Computed values

Zn/W co-doped rocksalt AlN with 12.5% Zn and 4.17% W on the cation sites, fully relaxed, single Al₄₀Zn₆W₂N₄₈ SQS / r2SCAN+rVV10 / effective coordination number around N: 5.8 / average bond distance of N to its bonded neighbors: 2.037 Å
co-substituted layered hexagonal Al₀.₆₇Sc₀.₃₃N (no buckling allowed) with Hf at a cation fraction of 2.08% and C at an anion fraction of 2.08%, fully relaxed, single Al₃₁Sc₁₆HfCN₄₇ SQS / r2SCAN+rVV10 / effective coordination number around N: 4.6 / average bond distance of N to its bonded neighbors: 2.021 Å / effective coordination number around C: 4.9 / average bond distance of C to its bonded neighbors: 2.011 Å